DFT results

At the PET-OMat-S (machine-learned potential) level, IrNi6Au (P4/mmm) shows a formation enthalpy of 0.04 eV/atom.

At the r²SCAN+rVV10 level, HfTi2Pt (Ama2) shows a volume per atom of 16.9 A^3/atom.

At the WC level, YSc3Pd8Cu4 (Immm) shows a near-Fermi-level density of states (DOS, window half-width ≈ 0.4 eV) of 0.327 states/eV per atom.

At the GGA-PBEsol level, AlNbCN (C2/m) shows a calculated band-gap energy of 0.00 eV.